IrRu3 (space group P6_3/mmc) | DFT-LDA | density of states within about 0.4 eV of the Fermi level: 0.854 states/eV per atom
Li2BaMg2Si2 (space group R-3m) | HSE | energy of formation: -0.4 eV per atom
CoPd2Si6 (space group P-3m1) | HSE | calculated band gap: 0.0 eV
Na2In3Br5 (space group C2/m) | BLYP | volume: 36 Å³ per atom
InAl3N3Sb (space group Pm) | HSE | lowest optical phonon at the zone centre (negative if imaginary): 64.11 cm⁻¹
Al5As2Sb3 (space group I-4m2) | r2SCAN-L | calculated smallest direct gap: 1.359 eV
Zr2SSeTe2 (space group P3m1) | r2SCAN+D3(BJ) | volume: 28 Å³ per atom
MnAl (space group Pm-3m), -0.8% biaxial strain in the (110) plane | HSE (remark: doubtful) | energy relative to the unstrained cell: 1.626 meV/atom
Na3Au2Br (space group P4/mmm) | HSE12 | calculated band gap: 0.0 eV
Mg2LaNbO6 (space group R3) | WC | calculated smallest direct gap: 3.651 eV
TiV2Ga3 (space group Cmmm), -1.2% uniaxial strain along [010] | r²SCAN | density of states within about 0.2 eV of the Fermi level: 0.484 states/eV per atom | energy relative to the unstrained cell: 0.732 meV/atom | uniaxial stress, positive in tension: -1.319 GPa
MgIn2GeN4 (space group Pm) | GGA-PBEsol | energy of formation: -0.3 eV per atom
A15 Ti3Ir, +3.6% biaxial strain in the (001) plane | MS-PBEl | density of states within about 0.2 eV of the Fermi level: 1.096 states/eV per atom | energy relative to the unstrained cell: 13.42 meV/atom | mean in-plane stress, positive in tension: 4.815 GPa
Mg2Zn3Se4Te (space group Imm2), at 2 GPa | GGA-PBEsol | lowest optical phonon at the zone centre (negative if imaginary): 37.59 cm⁻¹ | mean electronic relative permittivity: 6.493 | long-wavelength refractive index (mean over directions): 2.548
Ga2Al3Sb5 (space group Imm2) | GGA-PBEsol | energy of formation: -0.1 eV per atom
V2GeN (space group P6_3/mmc) | r2SCAN+SOC | energy of formation: -0.8 eV per atom
Nb4TeS7 (space group P3m1) | r2SCAN+D3(BJ) | volume: 20 Å³ per atom
AuAl3P4 (space group P3m1) | HSE | density of states within about 0.2 eV of the Fermi level: 0.210 states/eV per atom | shear modulus (Hill average): 32.31 GPa | Young's modulus (Hill average): 86.56 GPa | elastic constant C11: 141.1 GPa | elastic constant C12: 63.68 GPa | elastic constant C13: 57.73 GPa
CaYZn (space group I4mm) | GGA-PBEsol | lowest optical phonon at the zone centre (negative if imaginary): 122.2 cm⁻¹ | resistivity from phonons at 300 K (in the basal plane): 79.76 μΩ cm | resistivity from phonons at 300 K (along c): 112.0 μΩ cm | electron-phonon coupling constant λ: 0.495 | electrons' mean free path at 300 K: 2.540 nm
In4AlP5 (space group Imm2) | DFT-LDA | hole mass (harmonic mean over directions): 0.200 m_e
VWCN (space group P3m1) | GGA-PBEsol | bulk modulus: 369 GPa
ZrCuGeSi (space group P4/nmm) | HSE | volume: 16 Å³ per atom
Nb3W5 (space group C2) | GGA-PBEsol | density of states within about 0.2 eV of the Fermi level: 0.461 states/eV per atom | shear modulus (Hill average): 110.6 GPa | Young's modulus (Hill average): 291.6 GPa | Poisson's ratio (Hill average): 0.318 | longitudinal speed of sound in a polycrystal: 5.209 km/s | transverse speed of sound in a polycrystal: 2.688 km/s
BeHg4Se5 (space group I-4) | vdW-DF2 | volume: 30 Å³ per atom